{"formula": "Si: silicon with 1 C, 1 F and 1 H added, and 3 Si removed, in charge state −1, structure 0e2451", "xc": "PBEsol", "energy from the start [eV]": -2.73}
{"formula": "MgO: MgO with 1 C and 2 H added, and 1 Mg removed, in charge state +2, structure b68243", "xc": "PBEsol", "energy from the start [eV]": -1.12}
{"formula": "MoSe2: monolayer MoSe2 with 1 F, 1 Mo and 1 O added, and 1 Se removed, structure ce14ea", "xc": "r2SCAN", "energy from the start [eV]": -6.31}
{"formula": "SiC: 4H-SiC with 1 Al and 3 C added, and 3 Si removed, structure dd85b5", "xc": "r2SCAN", "energy from the start [eV]": -13.91}
{"formula": "MoS2: monolayer MoS2 with 3 O and 1 Si added, structure 1fcccb", "xc": "PBEsol", "energy from the start [eV]": -0.53}
{"formula": "GaAs: GaAs with 3 As removed, in charge state −1, structure c8ab58", "xc": "r2SCAN", "energy from the start [eV]": -1.30}
{"formula": "C: diamond with 3 C removed, in charge state −1, structure 33055c", "xc": "PBEsol", "energy from the start [eV]": -1.66}
{"formula": "SiO2: α-quartz with 1 F and 2 H added, in charge state −1, structure 38e950", "xc": "PBEsol", "energy from the start [eV]": -1.70}
{"formula": "configuration 70429b of the InP defect in the −1 charge state, with 2 In removed and 1 Mg, 1 P and 1 Zn inserted", "xc": "PBEsol", "energy from the start [eV]": -1.60}
{"formula": "HfO2: monoclinic HfO2 with 1 Ag, 1 F and 1 H added, in charge state +2, structure 152422", "xc": "PBEsol", "energy from the start [eV]": 0.36}
{"formula": "InAs: the InAs(110) surface with 1 O and 1 Si added, structure f90bd7", "xc": "PBEsol", "energy from the start [eV]": -0.42}
{"formula": "Al2O3: α-Al2O3 with 1 Mg and 2 H added, and 1 Al removed, in charge state +1, structure b35b2f", "xc": "PBEsol", "energy from the start [eV]": -0.16}
{"formula": "Ge: germanium with 2 N and 1 Si added, in charge state +2, structure 439f58", "xc": "PBEsol", "energy from the start [eV]": -0.88}
{"formula": "GaN: the GaN(10−10) surface with 1 Ga and 4 H added, structure 99b6bc", "xc": "PBEsol", "energy from the start [eV]": -2.17}
{"formula": "Ru: the Ru(0001) surface with 1 C, 2 N and 2 H added, structure 5b8991", "xc": "PBEsol", "energy from the start [eV]": -4.00}
{"formula": "AlN: AlN with 1 C added, and 1 Al and 2 N removed, in charge state +1, structure 983229", "xc": "PBEsol", "energy from the start [eV]": -2.30}